Calculations on phi-AgIn2 (space group I4/mcm) with revTPSS yield a DOS near EF (about ±0.2 eV) of 0.405 states/eV per atom.